Computed values

perovskite SrTiO3 with 1 Sr replaced by Ba in a supercell of 4 formula units ((111) film clamped to the lattice of SrRuO3, space group Pm, pseudocubic axes a ≤ b ≤ c, single domain at 0 K and fixed strain) was studied in DFT (PBEsol) (remark: the same calculation in r2SCAN+rVV10 missed its lab check; functionals disagree on how polar it is; for one orientation of the dopants; seems to include a switch that may be irreversible; the cell is polar, so this may be a frozen ferroelectric's response; r2SCAN+rVV10 missed a lab check of how strain shifts anatase's soft mode; omits the quantum motion that keeps real SrTiO3 non-polar), where its field-induced polarization perpendicular to the film at 1 MV/cm, for the softer field polarity equals 55.57 μC/cm² and its out-of-plane energy storage density at 1 MV/cm (softer polarity) equals 3.43 J/cm³.
Ga-doped rutile TiO2 with 2 Ga replacing Ti and 1 O vacancy per 8 formula units (lowest arrangement found, (101) film clamped to the lattice of IrO2, space group P1, the ideal rutile cell's axes, single domain at 0 K and fixed strain) was studied in DFT (PBEsol) (remark: the same calculation in r2SCAN+rVV10 missed its lab check; for one orientation of the dopants; r2SCAN+rVV10 missed a lab check of how strain shifts anatase's soft mode; undoped rutile TiO2 comes out much too soft), where its field-induced polarization perpendicular to the film at 1 MV/cm, for the softer field polarity equals 8.46 μC/cm² and its out-of-plane energy storage density at 1 MV/cm (softer polarity) equals 4.40 J/cm³.
Al-doped rutile TiO2 with 2 Al replacing Ti and 1 O vacancy per 8 formula units (lowest arrangement found, (001) film at +2% biaxial strain, space group Cm, the ideal rutile cell's axes a ≤ b, single domain at 0 K and fixed strain) was studied in DFT-LDA (remark: the same calculation in r2SCAN+rVV10 missed its lab check; r2SCAN+rVV10 missed a lab check of how strain shifts anatase's soft mode; undoped rutile TiO2 comes out much too soft), where its field-induced polarization perpendicular to the film at 1 MV/cm, for the softer field polarity equals 6.61 μC/cm² and its out-of-plane energy storage density at 1 MV/cm (softer polarity) equals 3.30 J/cm³.
Within r2SCAN+rVV10 with PBEsol's Born charges and ε∞, MgO:Be (rock salt, 1 Be_Mg in 16 f.u.) ((111) film at 0% biaxial strain, space group R3m, pseudocubic axes a ≤ b ≤ c, single domain at 0 K and fixed strain) (remark: not checked against measurements; r2SCAN+rVV10 missed a lab check of how strain shifts anatase's soft mode; r2SCAN+rVV10 misses the rise in permittivity seen in real (Be,Mg)O films) is found to have a field-induced polarization perpendicular to the film at 1 MV/cm, for the softer field polarity of 0.77 μC/cm² and an out-of-plane energy storage density at 1 MV/cm (softer polarity) of 0.39 J/cm³.
Within DFT (PBEsol), perovskite SrTiO3 with 1 Ti replaced by Zr in a supercell of 4 formula units ((001) film at +3% biaxial strain, space group P1, pseudocubic axes a ≤ b, single domain at 0 K and fixed strain) (remark: the same calculation in r2SCAN+rVV10 missed its lab check; for one orientation of the dopants; seems to include a switch that may be irreversible; the cell is polar, so this may be a frozen ferroelectric's response; r2SCAN+rVV10 missed a lab check of how strain shifts anatase's soft mode; omits the quantum motion that keeps real SrTiO3 non-polar) is found to have a field-induced polarization perpendicular to the film at 1 MV/cm, for the softer field polarity of 15.62 μC/cm² and an out-of-plane energy storage density at 1 MV/cm (softer polarity) of 2.91 J/cm³.
Within DFT (PBEsol), perovskite BaTiO3 ((111) film at 0% biaxial strain, space group Cm, pseudocubic axes a ≤ b ≤ c, single domain at 0 K and fixed strain) (remark: the same calculation in r2SCAN+rVV10 missed its lab check; functionals give different space groups; the cell is polar, so this may be a frozen ferroelectric's response; r2SCAN+rVV10 missed a lab check of how strain shifts anatase's soft mode) is found to have a field-induced polarization perpendicular to the film at 1 MV/cm, for the softer field polarity of 7.10 μC/cm² and an out-of-plane energy storage density at 1 MV/cm (softer polarity) of 3.90 J/cm³.
Within r2SCAN+rVV10 with PBEsol's Born charges and ε∞, rutile-phase TiO2 ((101) film at +1% biaxial strain, space group P1, the ideal rutile cell's axes, single domain at 0 K and fixed strain) (remark: this method missed its lab check; its symmetry isn't settled; r2SCAN+rVV10 missed a lab check of how strain shifts anatase's soft mode; undoped rutile TiO2 comes out much too soft) is found to have a field-induced polarization perpendicular to the film at 1 MV/cm, for the softer field polarity of 27.43 μC/cm² and an out-of-plane energy storage density at 1 MV/cm (softer polarity) of 11.49 J/cm³.
BaTiO3 crystallized in a perovskite lattice ((001) film clamped to the lattice of SrRuO3, space group P4mm, pseudocubic axes a ≤ b, single domain at 0 K and fixed strain) was studied in r2SCAN+rVV10 with PBEsol's Born charges and ε∞ (remark: this method missed its lab check; the cell is polar, so this may be a frozen ferroelectric's response; r2SCAN+rVV10 missed a lab check of how strain shifts anatase's soft mode), where its field-induced polarization perpendicular to the film at 1 MV/cm, for the softer field polarity equals 1.69 μC/cm² and its out-of-plane energy storage density at 1 MV/cm (softer polarity) equals 0.86 J/cm³.
anatase TiO2:Si (1 Si_Ti per 8 f.u.) ((101) film at 0% biaxial strain, space group P-42m, the ideal anatase cell's axes, single domain at 0 K and fixed strain) was studied in DFT (PBEsol) (remark: the same calculation in r2SCAN+rVV10 missed its lab check; r2SCAN+rVV10 missed a lab check of how strain shifts anatase's soft mode), where its field-induced polarization perpendicular to the film at 1 MV/cm, for the softer field polarity equals 3.72 μC/cm² and its out-of-plane energy storage density at 1 MV/cm (softer polarity) equals 1.85 J/cm³.
Al-doped rutile TiO2 with 2 Al replacing Ti and 1 O vacancy per 8 formula units (lowest arrangement found, (001) film clamped to the lattice of RuO2, space group Cm, the ideal rutile cell's axes a ≤ b, single domain at 0 K and fixed strain) was studied in r2SCAN+rVV10 with PBEsol's Born charges and ε∞ (remark: this method missed its lab check; r2SCAN+rVV10 missed a lab check of how strain shifts anatase's soft mode; undoped rutile TiO2 comes out much too soft), where its field-induced polarization perpendicular to the film at 1 MV/cm, for the softer field polarity equals 5.69 μC/cm² and its out-of-plane energy storage density at 1 MV/cm (softer polarity) equals 2.85 J/cm³.
perovskite SrTiO3 with 1 Sr replaced by Ba in a supercell of 4 formula units ((111) film at 0% biaxial strain, space group Pm, pseudocubic axes a ≤ b ≤ c, single domain at 0 K and fixed strain) was studied in DFT (PBEsol) (remark: the same calculation in r2SCAN+rVV10 missed its lab check; for one orientation of the dopants; seems to include a switch that may be irreversible; the cell is polar, so this may be a frozen ferroelectric's response; r2SCAN+rVV10 missed a lab check of how strain shifts anatase's soft mode; omits the quantum motion that keeps real SrTiO3 non-polar), where its field-induced polarization perpendicular to the film at 1 MV/cm, for the softer field polarity equals 44.31 μC/cm² and its out-of-plane energy storage density at 1 MV/cm (softer polarity) equals 4.48 J/cm³.
Mg-doped rutile TiO2 with 1 Mg replacing Ti and 1 O vacancy per 8 formula units (lowest arrangement found, (101) film clamped to the lattice of IrO2, space group P1, the ideal rutile cell's axes, single domain at 0 K and fixed strain) was studied in DFT (PBEsol) (remark: the same calculation in r2SCAN+rVV10 missed its lab check; for one orientation of the dopants; the cell is polar, so this may be a frozen ferroelectric's response; r2SCAN+rVV10 missed a lab check of how strain shifts anatase's soft mode; undoped rutile TiO2 comes out much too soft), where its field-induced polarization perpendicular to the film at 1 MV/cm, for the softer field polarity equals 8.45 μC/cm² and its out-of-plane energy storage density at 1 MV/cm (softer polarity) equals 4.21 J/cm³.
perovskite SrTiO3 with 1 Ti replaced by Zr in a supercell of 4 formula units ((001) film clamped to the lattice of LaNiO3, space group P4, pseudocubic axes a ≤ b, single domain at 0 K and fixed strain) was studied in DFT-LDA (remark: the same calculation in r2SCAN+rVV10 missed its lab check; for one orientation of the dopants; the cell is polar, so this may be a frozen ferroelectric's response; r2SCAN+rVV10 missed a lab check of how strain shifts anatase's soft mode; omits the quantum motion that keeps real SrTiO3 non-polar), where its field-induced polarization perpendicular to the film at 1 MV/cm, for the softer field polarity equals 3.63 μC/cm² and its out-of-plane energy storage density at 1 MV/cm (softer polarity) equals 1.83 J/cm³.
Within DFT (PBEsol), rutile TiO2 with 1 Al for Ti and 1 Ta for Ti in 8 formula units (lowest arrangement found, (110) film clamped to the lattice of RuO2, space group Cm, the ideal rutile cell's axes a ≤ b, single domain at 0 K and fixed strain) (remark: the same calculation in r2SCAN+rVV10 missed its lab check; for one orientation of the dopants; the field probably drives it into or near another form; the cell is polar, so this may be a frozen ferroelectric's response; r2SCAN+rVV10 missed a lab check of how strain shifts anatase's soft mode; undoped rutile TiO2 comes out much too soft) is found to have a field-induced polarization perpendicular to the film at 1 MV/cm, for the softer field polarity of 26.29 μC/cm² and an out-of-plane energy storage density at 1 MV/cm (softer polarity) of 13.03 J/cm³.
Ga-doped rutile TiO2 with 2 Ga replacing Ti and 1 O vacancy per 8 formula units (lowest arrangement found, (101) film clamped to the lattice of SnO2, space group P1, the ideal rutile cell's axes, single domain at 0 K and fixed strain) was studied in DFT (PBEsol) (remark: the same calculation in r2SCAN+rVV10 missed its lab check; for one orientation of the dopants; the cell is polar, so this may be a frozen ferroelectric's response; r2SCAN+rVV10 missed a lab check of how strain shifts anatase's soft mode; undoped rutile TiO2 comes out much too soft), where its field-induced polarization perpendicular to the film at 1 MV/cm, for the softer field polarity equals 5.08 μC/cm² and its out-of-plane energy storage density at 1 MV/cm (softer polarity) equals 2.61 J/cm³.
perovskite SrTiO3 with 4 Ca for Sr in 8 formula units (one quasi-random cell, (110) film at 0% biaxial strain, space group Pm, pseudocubic axes a ≤ b, single domain at 0 K and fixed strain) was studied in DFT-LDA (remark: the same calculation in r2SCAN+rVV10 missed its lab check; the perovskite cell's tilts and polarity may come from its cation order; for one orientation of the dopants; the cell is polar, so this may be a frozen ferroelectric's response; r2SCAN+rVV10 missed a lab check of how strain shifts anatase's soft mode; omits the quantum motion that keeps real SrTiO3 non-polar), where its field-induced polarization perpendicular to the film at 1 MV/cm, for the softer field polarity equals 12.46 μC/cm² and its out-of-plane energy storage density at 1 MV/cm (softer polarity) equals 5.34 J/cm³.
Ga-doped rutile TiO2 with 2 Ga replacing Ti and 1 O vacancy per 8 formula units (lowest arrangement found, (001) film at +2% biaxial strain, space group P1, the ideal rutile cell's axes a ≤ b, single domain at 0 K and fixed strain) was studied in DFT-LDA (remark: the same calculation in r2SCAN+rVV10 missed its lab check; the cell is polar, so this may be a frozen ferroelectric's response; r2SCAN+rVV10 missed a lab check of how strain shifts anatase's soft mode; undoped rutile TiO2 comes out much too soft), where its field-induced polarization perpendicular to the film at 1 MV/cm, for the softer field polarity equals 4.59 μC/cm² and its out-of-plane energy storage density at 1 MV/cm (softer polarity) equals 2.29 J/cm³.
Within DFT (PBEsol), rutile-phase TiO2 ((101) film strained 25% of the way to the lattice of WO2, space group P1, the ideal rutile cell's axes, single domain at 0 K and fixed strain) (remark: the same calculation in r2SCAN+rVV10 missed its lab check; its symmetry isn't settled; r2SCAN+rVV10 missed a lab check of how strain shifts anatase's soft mode; undoped rutile TiO2 comes out much too soft) is found to have a field-induced polarization perpendicular to the film at 1 MV/cm, for the softer field polarity of 36.31 μC/cm² and an out-of-plane energy storage density at 1 MV/cm (softer polarity) of 12.57 J/cm³.
Within r2SCAN+rVV10 with PBEsol's Born charges and ε∞, rutile-structured TiO2 with Ti-site co-substitution of 1 Al and 1 Ta per 8-f.u. supercell (lowest arrangement found, (001) film at -2% biaxial strain, space group Cm, the ideal rutile cell's axes a ≤ b, single domain at 0 K and fixed strain) (remark: this method missed its lab check; the cell is polar, so this may be a frozen ferroelectric's response; r2SCAN+rVV10 missed a lab check of how strain shifts anatase's soft mode; undoped rutile TiO2 comes out much too soft) is found to have a field-induced polarization perpendicular to the film at 1 MV/cm, for the softer field polarity of 7.50 μC/cm² and an out-of-plane energy storage density at 1 MV/cm (softer polarity) of 3.74 J/cm³.
Within DFT (PBEsol), rutile-phase TiO2 ((111) film clamped to the lattice of SnO2, space group Cc, the ideal rutile cell's axes a ≤ b, single domain at 0 K and fixed strain) (remark: the same calculation in r2SCAN+rVV10 missed its lab check; the cell is polar, so this may be a frozen ferroelectric's response; r2SCAN+rVV10 missed a lab check of how strain shifts anatase's soft mode; undoped rutile TiO2 comes out much too soft) is found to have a field-induced polarization perpendicular to the film at 1 MV/cm, for the softer field polarity of 12.19 μC/cm² and an out-of-plane energy storage density at 1 MV/cm (softer polarity) of 6.53 J/cm³.
Within r2SCAN+rVV10 with PBEsol's Born charges and ε∞, perovskite SrTiO3 with 4 Ba for Sr in 8 formula units (one quasi-random cell, (111) film at +2% biaxial strain, space group Cc, pseudocubic axes a ≤ b ≤ c, single domain at 0 K and fixed strain) (remark: this method missed its lab check; for one orientation of the dopants; the cell is polar, so this may be a frozen ferroelectric's response; r2SCAN+rVV10 missed a lab check of how strain shifts anatase's soft mode; omits the quantum motion that keeps real SrTiO3 non-polar) is found to have a field-induced polarization perpendicular to the film at 1 MV/cm, for the softer field polarity of 4.74 μC/cm² and an out-of-plane energy storage density at 1 MV/cm (softer polarity) of 2.37 J/cm³.
Within r2SCAN+rVV10 with PBEsol's Born charges and ε∞, anatase TiO2:Hf (1 Hf_Ti per 8 f.u.) ((101) film at +2% biaxial strain, space group P1, the ideal anatase cell's axes, single domain at 0 K and fixed strain) (remark: this method missed its lab check; the cell is polar, so this may be a frozen ferroelectric's response; r2SCAN+rVV10 missed a lab check of how strain shifts anatase's soft mode) is found to have a field-induced polarization perpendicular to the film at 1 MV/cm, for the softer field polarity of 4.51 μC/cm² and an out-of-plane energy storage density at 1 MV/cm (softer polarity) of 2.23 J/cm³.
Within r2SCAN+rVV10 with PBEsol's Born charges and ε∞, SrTiO3 crystallized in a perovskite lattice ((111) film at 0% biaxial strain, space group R3c, pseudocubic axes a ≤ b ≤ c, single domain at 0 K and fixed strain) (remark: this method missed its lab check; functionals disagree on whether it's polar; seems to include a switch that may be irreversible; the cell is polar, so this may be a frozen ferroelectric's response; its symmetry isn't settled; r2SCAN+rVV10 missed a lab check of how strain shifts anatase's soft mode; omits the quantum motion that keeps real SrTiO3 non-polar) is found to have a field-induced polarization perpendicular to the film at 1 MV/cm, for the softer field polarity of 40.67 μC/cm² and an out-of-plane energy storage density at 1 MV/cm (softer polarity) of 5.20 J/cm³.
Within DFT (PBEsol), KTaO3 crystallized in a perovskite lattice ((001) film at -3% biaxial strain, space group P4mm, pseudocubic axes a ≤ b, single domain at 0 K and fixed strain) (remark: the same calculation in r2SCAN+rVV10 missed its lab check; functionals give different space groups; r2SCAN+rVV10 missed a lab check of how strain shifts anatase's soft mode; the soft mode is very sensitive to the pseudopotentials) is found to have a field-induced polarization perpendicular to the film at 1 MV/cm, for the softer field polarity of 1.32 μC/cm² and an out-of-plane energy storage density at 1 MV/cm (softer polarity) of 0.65 J/cm³.
Al-doped rutile TiO2 with 2 Al replacing Ti and 1 O vacancy per 16 formula units (lowest arrangement found, (101) film at -2% biaxial strain, space group P1, the ideal rutile cell's axes, single domain at 0 K and fixed strain) was studied in DFT-LDA (remark: the same calculation in r2SCAN+rVV10 missed its lab check; the rutile cell can't hold a distortion that may lower it; for one orientation of the dopants; the cell is polar, so this may be a frozen ferroelectric's response; r2SCAN+rVV10 missed a lab check of how strain shifts anatase's soft mode; undoped rutile TiO2 comes out much too soft), where its field-induced polarization perpendicular to the film at 1 MV/cm, for the softer field polarity equals 14.34 μC/cm² and its out-of-plane energy storage density at 1 MV/cm (softer polarity) equals 6.36 J/cm³.
Mg-doped rutile TiO2 with 1 Mg replacing Ti and 1 O vacancy per 8 formula units (lowest arrangement found, (101) film clamped to the lattice of MoO2, space group P1, the ideal rutile cell's axes, single domain at 0 K and fixed strain) was studied in r2SCAN+rVV10 with PBEsol's Born charges and ε∞ (remark: this method missed its lab check; for one orientation of the dopants; the cell is polar, so this may be a frozen ferroelectric's response; r2SCAN+rVV10 missed a lab check of how strain shifts anatase's soft mode; undoped rutile TiO2 comes out much too soft), where its field-induced polarization perpendicular to the film at 1 MV/cm, for the softer field polarity equals 8.52 μC/cm² and its out-of-plane energy storage density at 1 MV/cm (softer polarity) equals 4.53 J/cm³.
Al-doped rutile TiO2 with 2 Al replacing Ti and 1 O vacancy per 8 formula units (lowest arrangement found, (110) film clamped to the lattice of IrO2, space group Cm, the ideal rutile cell's axes a ≤ b, single domain at 0 K and fixed strain) was studied in DFT (PBEsol) (remark: the same calculation in r2SCAN+rVV10 missed its lab check; the cell is polar, so this may be a frozen ferroelectric's response; r2SCAN+rVV10 missed a lab check of how strain shifts anatase's soft mode; undoped rutile TiO2 comes out much too soft), where its field-induced polarization perpendicular to the film at 1 MV/cm, for the softer field polarity equals 2.67 μC/cm² and its out-of-plane energy storage density at 1 MV/cm (softer polarity) equals 1.36 J/cm³.
Within DFT (PBEsol), rutile TiO2 with 2 La for Ti and 1 O vacancy in 8 formula units (lowest arrangement found, (001) film at 0% biaxial strain, space group P1, the ideal rutile cell's axes a ≤ b, single domain at 0 K and fixed strain) (remark: the same calculation in r2SCAN+rVV10 missed its lab check; the rutile cell is partly reconstructed; r2SCAN+rVV10 missed a lab check of how strain shifts anatase's soft mode; undoped rutile TiO2 comes out much too soft) is found to have a field-induced polarization perpendicular to the film at 1 MV/cm, for the softer field polarity of 2.94 μC/cm² and an out-of-plane energy storage density at 1 MV/cm (softer polarity) of 1.48 J/cm³.
Al-doped rutile TiO2 with 1 Al replacing Ti and 1 interstitial H per 8 formula units (lowest arrangement found, (110) film at -2% biaxial strain, space group P1, the ideal rutile cell's axes a ≤ b, single domain at 0 K and fixed strain) was studied in DFT (PBEsol) (remark: the same calculation in r2SCAN+rVV10 missed its lab check; the cell is polar, so this may be a frozen ferroelectric's response; r2SCAN+rVV10 missed a lab check of how strain shifts anatase's soft mode; undoped rutile TiO2 comes out much too soft), where its field-induced polarization perpendicular to the film at 1 MV/cm, for the softer field polarity equals 6.59 μC/cm² and its out-of-plane energy storage density at 1 MV/cm (softer polarity) equals 3.61 J/cm³.
Within r2SCAN+rVV10 with PBEsol's Born charges and ε∞, perovskite SrTiO3 with 4 Sr replaced by Ca in a supercell of 8 formula units (one quasi-random cell, (110) film clamped to the lattice of SrRuO3, space group P1, pseudocubic axes a ≤ b, single domain at 0 K and fixed strain) (remark: this method missed its lab check; the perovskite cell's tilts and polarity may come from its cation order; functionals give different space groups; for one orientation of the dopants; the cell is polar, so this may be a frozen ferroelectric's response; r2SCAN+rVV10 missed a lab check of how strain shifts anatase's soft mode; omits the quantum motion that keeps real SrTiO3 non-polar) is found to have a field-induced polarization perpendicular to the film at 1 MV/cm, for the softer field polarity of 12.88 μC/cm² and an out-of-plane energy storage density at 1 MV/cm (softer polarity) of 6.17 J/cm³.
Within DFT-LDA, Sc-doped rutile TiO2 with 2 Sc replacing Ti and 1 O vacancy per 8 formula units (lowest arrangement found, (101) film clamped to the lattice of IrO2, space group P1, the ideal rutile cell's axes, single domain at 0 K and fixed strain) (remark: the same calculation in r2SCAN+rVV10 missed its lab check; r2SCAN+rVV10 missed a lab check of how strain shifts anatase's soft mode; undoped rutile TiO2 comes out much too soft) is found to have a field-induced polarization perpendicular to the film at 1 MV/cm, for the softer field polarity of 3.63 μC/cm² and an out-of-plane energy storage density at 1 MV/cm (softer polarity) of 1.82 J/cm³.
Within DFT (PBEsol), perovskite SrTiO3 with 1 Ti replaced by Hf in a supercell of 4 formula units ((001) film at 0% biaxial strain, space group P1, pseudocubic axes a ≤ b, single domain at 0 K and fixed strain) (remark: the same calculation in r2SCAN+rVV10 missed its lab check; for one orientation of the dopants; the cell is polar, so this may be a frozen ferroelectric's response; r2SCAN+rVV10 missed a lab check of how strain shifts anatase's soft mode; omits the quantum motion that keeps real SrTiO3 non-polar) is found to have a field-induced polarization perpendicular to the film at 1 MV/cm, for the softer field polarity of 5.24 μC/cm² and an out-of-plane energy storage density at 1 MV/cm (softer polarity) of 2.80 J/cm³.